DFT results

DFT (r2SCAN) run on Na2PtO3 [Fddd] finished: one-dimensional r.m.s. amplitude of vibration of sodium atoms at 0 K = 0.058 angstrom, one-dimensional r.m.s. amplitude of vibration of platinum atoms at 0 K = 0.025 angstrom, one-dimensional r.m.s. amplitude of vibration of oxygen atoms at 0 K = 0.052 angstrom